CTe<sub>2</sub> (#136); rVV10; calculated band gap: 0.31 eV
Cd<sub>5</sub>MgTe<sub>5</sub>S (#8), on the lattice of Ca5MgTe5S; hybrid DFT (HSE06); calculated band gap: 0.94 eV
PdAg<sub>2</sub>Te (#63); MACE-MPA-0 (machine-learned potential) (remark: without LO-TO splitting); highest zone-center phonon: 206 cm-1
Na<sub>2</sub>AgTlF<sub>6</sub> (#146), at 7.5 GPa; DFT (LDA); calculated smallest direct gap: 0.880 eV
Nb<sub>3</sub>MoRu<sub>2</sub> (#123); GAM; formation energy: -0.22 eV/atom
MgTaCo<sub>2</sub> (#225), on the lattice of MgZrCo2; DFT (r2SCAN); mean distance to the nearest neighbour: 2.651 Å; mean distance from the Ta site to its 8 nearest neighbours: 2.651 Å
Cd<sub>3</sub>Be<sub>5</sub>Te<sub>8</sub> (#160); DFT (r2SCAN); volume: 27.1 Å³/atom
Sc<sub>4</sub>PtAu<sub>2</sub>Ga (#166), on the lattice of Sc4PtCu2Ga; hybrid DFT (HSE06); density of states within about 0.2 eV of the Fermi level: 0.445 states/eV per atom
CdSn2S3 (I4/mmm); MACE-MPA-0 (machine-learned potential); elastic constant C11: 66.92 GPa; elastic constant C12: 36.71 GPa; elastic constant C13: 8.42 GPa; elastic constant C33: 19.87 GPa; elastic constant C44: -24.16 GPa
NbMo<sub>3</sub>Se<sub>6</sub>Te<sub>2</sub> (#156), at 4 GPa; r²SCAN+D3(BJ); volume: 20.5 Å³/atom
MnFe2Co (I4/mmm); HISS (remark: doubtful: it relaxed to a cell whose proportions differ from the given one's by over 8%); magnetic moment: 3.01 μB/atom
Mn<sub>2</sub>CoPdNi<sub>2</sub> (#123), at 4 GPa; DFT (r2SCAN); magnetic moment: 1.93 μB/atom